Compound; System; Functional; Remark; Reaction barrier with respect to the adsorbed initial state [eV]; TS energy relative to isolated reactants [eV]; Reverse barrier height measured from the adsorbed product state [eV]
α-cristobalite SiO2(101) at a hydroxyl coverage of 4.9 nm⁻² (one OH per silanol Si); "reaction O-AlMeCl* + H2O2 → O-AlCl(OOH)* + CH4 (co-reactant's ligand exchange; following O-H* + AlMe2Cl → O-AlMeCl* + CH4; the grafted Al is bonded to one O and one OH of the surface), simulation cell of area 1.63 nm²"; HSE06-D3(BJ)//r2SCAN+rVV10 with a ωB97M-V cluster correction; r2SCAN+rVV10 missed its lab check on barriers; 1.23; 0.42; 2.07